Computed values

| formula | symmetry | theory | heat of formation [eV/atom] | measured |
|---|---|---|---|---|
| FeB-type HfB | #62 | LDA | -0.8 | HfB (phase not stated): formation enthalpy = -47 kcal/mol (298 K) |